First-principles data

* β-Si₃N₄(0001) functionalized with NH₂ at 6.0/nm² and NH at 6.0/nm², band of the antisymmetric Mo-F stretch of F bonded to Mo (mixed with the motion of the slab's own bonds; 2 modes per cell) at the reacting site after the step N-H* + MoF6 → N-MoF5* + HF, in-plane cell area of 1.5 nm²: GGA-PBEsol (remark: such values missed their lab check in r2SCAN+rVV10; other bonds also changed, which the equation doesn't show; the product may have lower forms; less sure, as it couples to atoms that were held) intensity-weighted mean harmonic frequency 609 cm⁻¹
* SiO₂(101) (α-cristobalite, 4.9 single silanols/nm²), gain peak (mostly the bend of CH bonded to two C and Hf) in the infrared difference spectrum (after less before, reacting groups only, field normal to the surface, 20 cm-1 line width) of the step O-H* + HfCp2Me2 → O-Hf(C5H5)2Me* + CH4, in-plane cell area of 1.6 nm²: r²SCAN+rVV10 (remark: such values missed their lab check in r2SCAN+rVV10; the product may have lower forms) ω_harm 1468 cm⁻¹
* Mo(110) (clean), band of the bend of CH bonded to two C and Ru (the 2nd highest in wavenumber of 6 such; one mode per cell) at the reacting site after the step RuCp2 → Ru(C5H5)* + C5H5*, in-plane cell area of 1.1 nm²: rev-vdW-DF2 (remark: such values missed their lab check in r2SCAN+rVV10; the product may have lower forms) ω_harm 1242 cm⁻¹
* (0001)-oriented α-Al₂O₃ with a hydroxylated surface (15.3 bridging OH sites/nm²), band of the O-H stretch of OH bonded to two Al (one mode per cell) at the reacting site after the step O-H* + (O)2HfCl2* → (O)3HfCl* + HCl (earlier: HfCl4 binds at O-H and loses Cl as HCl, then the grafted group loses Cl as HCl to another O-H), in-plane cell area of 1.4 nm²: GGA-PBEsol (remark: such values missed their lab check in r2SCAN+rVV10; the product may have lower forms) ω_harm 3714 cm⁻¹
* zinc monoxide, Al–Li defect pair (Al_Zn–Li_Zn), charge 0, Cs symmetry, local vibrational mode: the 5th highest of 10, in a phonon gap: r2SCAN meta-GGA (remark: its lab check passed, but had no case like this) harmonic vibrational wavenumber 366 cm⁻¹, harmonic vibrational frequency with ¹⁸O substituted for ¹⁶O at an O site 1.96 Å from the defect Li atom 364 cm⁻¹
* InGaZnO4 [P2/m], N on O's site next to a vacancy of In, Ga and Zn ordered in rows, charge +1, C1 symmetry, local vibrational mode: the 3rd highest of 3 found about its light atoms, mostly of atoms other than the defect's N: r2SCAN meta-GGA (remark: its lab check passed, but had no case like this; the defect has a further local mode, which wasn't calculated; may lie within the host's longitudinal optical band) harmonic vibrational wavenumber 715 cm⁻¹, localised-mode wavenumber in the harmonic approximation for ¹⁵N rather than ¹⁴N on the defect's N site 714 cm⁻¹
* Ru(0001)-(2×2)-O (hcp hollow, 1/4 ML), band of the rock of CH3 bonded to N (mixed with the antisymmetric deformation of CH3 bonded to N; the higher in wavenumber of 2 such; 4 modes per cell) at the reacting site after the step Ti(NMe2)4 → Ti(NMe2)3* + NMe2*, in-plane cell area of 1.0 nm²: r²SCAN+rVV10 (remark: such values missed their lab check in r2SCAN+rVV10; the product may have lower forms) intensity-weighted mean harmonic frequency 1256 cm⁻¹, harmonic frequency ω of the deuterated analog (D for H) 1145 cm⁻¹
* hafnium(IV) oxide [Pca2₁], Mg–Si defect pair (Mg_Hf–Si_Hf), charge -3, C1 symmetry, local vibrational mode: the 2nd highest of 2, mainly a stretch of O-Si: r2SCAN meta-GGA (remark: its lab check passed, but had no case like this; may lie within the host's longitudinal optical band) harmonic vibrational wavenumber 818 cm⁻¹, harmonic wavenumber for ²⁸Si → ³⁰Si isotopic substitution at the Si atom of the defect 811 cm⁻¹
* gallium mononitride, As–Be defect pair (As_N–Be_Ga), charge +1, Cs symmetry, local vibrational mode: the 3rd highest of 7, mostly of atoms other than the defect's Be, in a phonon gap: RPBE at r²SCAN's lattice (remark: its lab check passed, but had no case like this; the structure may be metastable in r2SCAN; the structure changed as it relaxed) harmonic vibrational wavenumber 510 cm⁻¹
* CuAu-I ordered InGaAs2 [P-4m2], S on As's site next to interstitial H, In and Ga in alternate (001) planes (the real alloy is mostly random), charge 0, Cs symmetry, local vibrational mode: the 2nd highest of 5, a bend or wag of H across its bond to Ga: HSE06 at r²SCAN's lattice ω_harm (64-site cell, 1 k-point) 770 cm⁻¹
* bare Al(111), band of the rock of CH3 bonded to Si (the 3rd highest in wavenumber of 3 such; one mode per cell) at the reacting site after the step SiMe3(NMe2) → SiMe3* + NMe2*, 1.1 nm² cell: GGA-PBEsol (remark: such values missed their lab check in r2SCAN+rVV10; the product may have lower forms) ω_harm 639 cm⁻¹
* Si₀.₅Ge₀.₅(100) surface with OH on the dimer Si and H on the dimer Ge, in a zigzag pattern along each row, band of the skeletal bend at Hf bonded to three N and O (mixed with the torsion of CH3 bonded to N; skeletal bend at N bonded to two C and Hf; one mode per cell) at the reacting site after the step O-H* + Hf(NMe2)4 → O-Hf(NMe2)3* + HNMe2, in-plane cell area of 1.2 nm²: GGA-PBEsol (remark: one random arrangement of the alloy; the product may have lower forms) ω_harm 290 cm⁻¹
* aluminium nitride, N–N defect pair (Nᵢ–Nᵢ), charge +2, Cs symmetry, local vibrational mode: the 3rd highest of 4, mainly a stretch of N-N: HSE06 at r²SCAN's lattice harmonic vibrational wavenumber 1206 cm⁻¹
* In₀.₅Ga₀.₅P(001)-2x2 covered with H, band of the P-Zn stretch of Zn bonded to C and P (mixed with the motion of the slab's own bonds; one mode per cell) at the reacting site after the step Zn(CH3)2(g) + H* → ZnCH3* + CH4(g) (at a surface P atom; with one H on each dimer), in-plane cell area of 1.3 nm²: GGA-PBEsol (remark: the product may have lower forms) ω_harm 379 cm⁻¹
* Ir(111) (clean), band of the bend of IrH bonded to 9 Ir (the higher in wavenumber of 2 such; one mode per cell) at the reacting site before the step Et* + H* → C2H6 (earlier: C2H6 dissociates at a bond to H), in-plane cell area of 1.0 nm²: GGA-PBEsol (remark: such values missed their lab check in r2SCAN+rVV10) ω_harm 423 cm⁻¹
* 4H-SiC [P63mc], Ti on Si's site next to interstitial C, 4H polytype, charge -1, Cs symmetry, local vibrational mode: the 3rd highest of 3, mostly of atoms other than the defect's C, in a phonon gap: HSE06 at r²SCAN's lattice (remark: its lab check passed, but had no case like this) harmonic vibrational wavenumber 677 cm⁻¹